First-principles data

Mo2N (I4_1/amd), randomly distributed substitutional C on N sites, 3.1 per 100 lattice sites, or 9% of the N sites
functional: LDA on PBEsol geometries
remark: the perfect host distorts too; even the perfect host changes shape in PBEsol, so it may not keep this structure
g(EF), electronic density of states per atom at the Fermi level: 0.50 states/(eV atom)

Mo atom inserted into amorphous In2O3, charge +6, Fermi level at mid-gap, mean over cells' lowest sites
functional: r2SCAN+rVV10 on r2SCAN geometries
remark: not checked against measurements; a learned potential made the glass
solution energy with bulk molybdenum as the reference state: -7.04 eV
E_sol (ref. free Mo atom): -13.02 eV

hydroxylated (001) surface of monoclinic ZrO2, bearing 7.5 bridging OH groups per square nanometre, reaction O-H* + Zr(NEtMe)4 → O-Zr(NEtMe)3* + HNEtMe (first ligand exchange), 1.07 nm² cell
functional: r2SCAN+rVV10
ZPE(adsorbed state before reaction) − ZPE(separated reactants): 0.01 eV
ΔZPE of reaction (separated reactants → separated products): 0.04 eV

w-Al0.67Sc0.33N:Y with Y at 16.7% of cation sites, (0001) film at +1% biaxial strain, one quasi-random Al24Sc16Y8N48 cell
functional: DFT (r2SCAN)
remark: not checked against measurements
a-axis length: 3.438 angstrom
c: 4.960 angstrom